Simulation summary

AlMe2Cl adsorbed on bare NiSi(010), in the setting Pnma, whose b is the shortest axis, adsorbed as the whole molecule, 0.89 per square nanometre by r2SCAN+rVV10 (remark: not checked against measurements; the thin slab distorts; counts from the monomer, though the vapour can be largely dimers; the surface is metastable, as it has a lower form; at best metastable, as a reacted form is lower in r2SCAN+rVV10) → adsorption energy (negative if bound) -1.90 eV
HNMe2 adsorbed on fluorinated monoclinic HfO2(001), with 7.6 bridging F per nm², adsorbed as the whole molecule, 0.95 per square nanometre by r2SCAN+rVV10 (remark: not checked against measurements; one of several forms of this termination; the surface is metastable, as it has a lower form) → adsorption energy (negative if bound) -1.80 eV
SiH<sub>3</sub>(NiPr<sub>2</sub>) adsorbate on hydroxylated rutile SnO<sub>2</sub>(110) with surface densities of 4.7 nm⁻² terminal OH and 4.7 nm⁻² bridging OH, adsorbed as the whole molecule, 0.78 per square nanometre by ωB97M-V//r2SCAN+rVV10 (remark: not checked against measurements; depends on the slab's thickness; at best metastable, as a reacted form is lower in r2SCAN+rVV10) → adsorption energy (negative if bound) -0.67 eV
H2S adsorbed on bare anatase TiO2(101), coverage 0.86 per nm², intact by RPA+rSE@PBEsol//r2SCAN+rVV10 (remark: this method missed its lab check) → adsorption energy (negative if bound) -0.89 eV
AlCl3 adsorbed on bare α-quartz SiO2(0001) with siloxane-bridge termination, undissociated, 0.70 molecules/nm² by ωB97M-V//r2SCAN+rVV10 (remark: not checked against measurements; counts from the monomer, though the vapour can be largely dimers) → adsorption energy (negative if bound) -0.79 eV
BH3 adsorbed on bare Mo(110), coverage 0.89 per nm², intact by vdW-DF2 (remark: the same calculation in r2SCAN+rVV10 missed its lab check; counts from the monomer, though the vapour can be largely dimers) → adsorption energy (negative if bound) -2.02 eV
HF/Ni(100), clean surface, adsorbed as the whole molecule, 1.04 per square nanometre by rev-vdW-DF2 (remark: the same calculation in r2SCAN+rVV10 missed its lab check) → adsorption energy (negative if bound) -0.19 eV
AlMe3 adsorbed on bare bixbyite Y2O3(111), coverage 0.52 per nm², intact by r2SCAN+rVV10 (remark: not checked against measurements; counts from the monomer, though the vapour can be largely dimers) → adsorption energy (negative if bound) -2.93 eV
(CH3)3CNH2 adsorbed on Si-terminated Mo3Si(110) by RPBE//rev-vdW-DF2 (remark: the same calculation in rev-vdW-DF2 missed its lab check) → adsorption energy (negative if bound) -0.30 eV, formation energy (against CH4(g), NH3(g) and H2(g)) 3.03 eV
CH3C(CH2)CH3 adsorbed on W(110) by optB88-vdW//rev-vdW-DF2 (remark: the same calculation in rev-vdW-DF2 missed its lab check) → adsorption energy (negative if bound) -1.58 eV, formation energy (against CH4(g) and H2(g)) 1.69 eV
H<sub>2</sub>Se on hydroxylated monoclinic ZrO<sub>2</sub>(-111) with 4.5 bridging OH per nm², adsorbed as the whole molecule, 0.75 per square nanometre by RPBE-D3//r2SCAN+rVV10 (remark: not checked against measurements; at best metastable, as a reacted form is lower in r2SCAN+rVV10) → adsorption energy (negative if bound) -0.58 eV
RhCl(CO)2 adsorbed on Rh(111) precovered with 6.0 H per nm², 1.01 nm² cell by rev-vdW-DF2 (remark: this method missed its lab check on clean surfaces) → adsorption energy (negative if bound) -3.38 eV, change in adsorption energy from the clean surface (positive if weaker) 0.20 eV
SiH2Cl2 adsorbed on fluorinated β-Ga2O3(010), with 2.9 terminal F and 8.7 bridging F per nm², coverage 0.73 per nm², intact by r2SCAN+rVV10 (remark: not checked against measurements; the surface is metastable, as it has a lower form; at best metastable, as a reacted form is lower in r2SCAN+rVV10) → adsorption energy (negative if bound) -0.90 eV
SiH<sub>2</sub>Cl<sub>2</sub> adsorbate on a bare silicon (100) substrate, p(2×2) buckled-dimer surface, adsorbed as the whole molecule, 0.85 per square nanometre by RPA@PBEsol//r2SCAN+rVV10 (remark: not checked against measurements; at best metastable, as a reacted form is lower in r2SCAN+rVV10) → adsorption energy (negative if bound) -0.32 eV
SiH<sub>4</sub> adsorbed on the amorphous InGaZnO<sub>4</sub> surface carrying 6.9 OH per square nanometre, adsorbed as the whole molecule, 0.86 per square nanometre by rev-vdW-DF2//r2SCAN+rVV10 (remark: not checked against measurements; one small patch, and a learned potential made the glass; the surface is metastable, as it has a lower form) → adsorption energy (negative if bound) -0.31 eV
Ru(cymene)(tmm) adsorbed on Ru(0001), cymene: p-cymene, tmm: trimethylenemethane by RPBE//rev-vdW-DF2 (remark: the same calculation in rev-vdW-DF2 missed its lab check) → adsorption energy (negative if bound) 1.04 eV, formation energy (against Ru(s), CH4(g) and H2(g)) 17.42 eV
SiH2(NMe2)2 adsorbed on hydroxylated α-Al2O3(0001), with 15.3 bridging OH per nm², adsorbed as the whole molecule, 0.73 per square nanometre by ωB97M-V//r2SCAN+rVV10 (remark: not checked against measurements) → adsorption energy (negative if bound) -0.74 eV
SiMe3(NMe2) adsorbed on 4H-SiC(0001), with one OH on each top Si atom, coverage 1.02 per nm², intact by RPBE-D3//r2SCAN+rVV10 (remark: not checked against measurements; an idealized termination) → adsorption energy (negative if bound) -0.57 eV
MgCp2 adsorbed on bare Cu(111), adsorbed as the whole molecule, 1.14 per square nanometre by rev-vdW-DF2 (remark: the same calculation in r2SCAN+rVV10 missed its lab check; partly dissociated, with a bond stretched by over 18%; at best metastable, as a reacted form is lower in r2SCAN+rVV10) → adsorption energy (negative if bound) -0.74 eV
Al(N(CH3)2)Cl2 adsorbed on Al-terminated RuAl(100) by rev-vdW-DF2 (remark: this method missed its lab check) → adsorption energy (negative if bound) -2.90 eV, formation energy (against Al(s), CH4(g), NH3(g), HCl(g) and H2(g)) -3.44 eV
Si<sub>2</sub>H<sub>6</sub> on Ge(100)-(2×1) with each dimer atom capped by a single H, adsorbed as the whole molecule, 0.78 per square nanometre by ωB97M-V//r2SCAN+rVV10 (remark: not checked against measurements) → adsorption energy (negative if bound) -0.51 eV
BuOH adsorbed on amorphous Si3N4 with 4.3 NH2 and 4.3 NH per nm², adsorbed as the whole molecule, 0.86 per square nanometre by ωB97M-V//r2SCAN+rVV10 (remark: not checked against measurements; one small patch, and a learned potential made the glass; the surface is metastable, as it has a lower form) → adsorption energy (negative if bound) -1.03 eV
O<sub>2</sub> on an isolated h-BN monolayer (no support), adsorbed as the whole molecule, 0.74 per square nanometre by HSE06-D3//r2SCAN+rVV10 (remark: not checked against measurements) → adsorption energy (negative if bound) -0.09 eV
CO/Ir(111), clean surface, adsorbed as the whole molecule, 0.98 per square nanometre by RPA@PBEsol//r2SCAN+rVV10 → adsorption energy (negative if bound) -1.62 eV
Ti(N(CH3)2)2Cl2 adsorbed on Si-terminated C54-TiSi2(111) precovered with 17.6 Si per nm², 1.36 nm² of surface per periodic cell by rev-vdW-DF2 (remark: this method missed its lab check on clean surfaces; the surface itself rearranges; the layer rearranges into a lower form than its reference; the layer has a lower arrangement that the search missed; the search may have missed a lower arrangement of the layer) → adsorption energy (negative if bound) -0.80 eV
HI adsorbed on Si-terminated hexagonal MoSi2(10-11) by rev-vdW-DF2 (remark: this method missed its lab check; some starts fell apart, so it may be short-lived) → adsorption energy (negative if bound) -0.32 eV
ZnEt2 adsorbed on bare bixbyite In2O3(111), coverage 0.56 per nm², intact by r2SCAN+rVV10 (remark: not checked against measurements; at best metastable, as a reacted form is lower in r2SCAN+rVV10) → adsorption energy (negative if bound) -1.46 eV
Co(0001) with adsorbed N<sub>2</sub>O by RPBE//rev-vdW-DF2 (remark: the same calculation in rev-vdW-DF2 missed its lab check; some starts fell apart, so it may be short-lived) → adsorption energy (negative if bound) 0.28 eV, formation energy (against NH3(g), H2O(g) and H2(g)) 4.64 eV
MeOH adsorbed on bare wurtzite ZnO(10-10), adsorbed as the whole molecule, 0.75 per square nanometre by ωB97M-V//r2SCAN+rVV10 → adsorption energy (negative if bound) -1.39 eV
HfCp2Me2 adsorbed on amorphous Si2N2O with 1.7 NH2, 3.4 OH and 3.4 NH per nm², adsorbed as the whole molecule, 0.85 per square nanometre by r2SCAN+rVV10 (remark: not checked against measurements; one small patch, and a learned potential made the glass; the surface is metastable, as it has a lower form) → adsorption energy (negative if bound) -0.90 eV
C<sub>2</sub>H<sub>4</sub> adsorbed on the CN-precovered (4.3 nm⁻²), Al/Ni-terminated NiAl(110) surface, 0.94 nm² of surface per periodic cell by r2SCAN+rVV10//rev-vdW-DF2 (remark: the same calculation in rev-vdW-DF2 missed its lab check on clean surfaces; the search may have missed a lower arrangement of the layer) → adsorption energy (negative if bound) -0.69 eV, change in adsorption energy from the clean surface (positive if weaker) -0.04 eV